Calculated properties

| Crystal | Case | Theory | Remark | O 1s BE shift (initial state only) vs. mean O BE of the defect-free film [eV] | Initial-state oxygen 1s core-electron binding energy minus that of the same atom without the defect [eV] |
|---|---|---|---|---|---|
| low-density amorphous structure of InGaZnO4 at 4.75 grams per cubic centimetre | O atom (bonded to 1 In and 2 Zn; 2.91 Å from the defect) at interstitial H (charge -1; as H on metal; nearest metals Ga at 1.7 Å, Zn at 1.7 Å, Zn at 3.4 Å, In at 3.6 Å and Zn at 3.6 Å) | r²SCAN | not checked against measurements; a learned potential made the glass; usually not the lowest form at this charge; without the cell's charged background, about 0.2 eV higher per unit of positive charge; with the core hole its sign may differ | -0.81 | -0.51 |